the gas-phase dissociation CrO(OH)⁺ → CrO + OH⁺ by ωB97M-V//ωB97X-D3(BJ) (remark: not checked against measurements) -> ΔE_diss(0 K) 8.76 eV